Calculated properties

compound, symmetry, functional, result
WCr2Al, Fm-3m, r2SCAN, W-5d N(EF) per eV per W atom 0.059; Cr-3d N(EF) per eV per Cr atom 0.12; Al-3p N(EF) per eV per Al atom 0.017
Sr2PuHfN4, "P2/m, no. 10", r2SCAN, Sr-4d N(EF) per eV per Sr atom 0.009; Pu-6d N(EF) per eV per Pu atom 0.006; Pu-5f N(EF) per eV per Pu atom 0.025; Hf-5d N(EF) per eV per Hf atom 0.006; N-2p N(EF) per eV per N atom 0.005
Ag3FeBr2F6, C2, r2SCAN+U, Ag-4d N(EF) per eV per Ag atom 0.63; Fe-3d N(EF) per eV per Fe atom 0.092; Br-4p N(EF) per eV per Br atom 0.64; F-2p N(EF) per eV per F atom 0.16
Ti4CBi2, "I4/mmm, no. 139", r2SCAN, Ti-3d N(EF) per eV per Ti atom 0.71; C-2p N(EF) per eV per C atom 0.082; Bi-6s N(EF) per eV per Bi atom 0.008; Bi-6p N(EF) per eV per Bi atom 0.15
TaVP4, "Cm, no. 8", r2SCAN, Ta-5d N(EF) per eV per Ta atom 0.075; V-3d N(EF) per eV per V atom 0.14; P-3p N(EF) per eV per P atom 0.027
CaPdCuZn, "R3m, no. 160", r2SCAN, Ca-3d N(EF) per eV per Ca atom 0.37; Pd-4d N(EF) per eV per Pd atom 0.16; Cu-3d N(EF) per eV per Cu atom 0.072; Zn-3d N(EF) per eV per Zn atom 0.010
HoPdTl, "P-62m, no. 189", r2SCAN, Ho-5d N(EF) per eV per Ho atom 1.01; Pd-4d N(EF) per eV per Pd atom 0.19; Tl-6s N(EF) per eV per Tl atom 0.029; Tl-6p N(EF) per eV per Tl atom 0.80
Rh2AuSi4, "R-3m, no. 166", r2SCAN, Rh-4d N(EF) per eV per Rh atom 0.29; Au-5d N(EF) per eV per Au atom 0.098; Si-3p N(EF) per eV per Si atom 0.30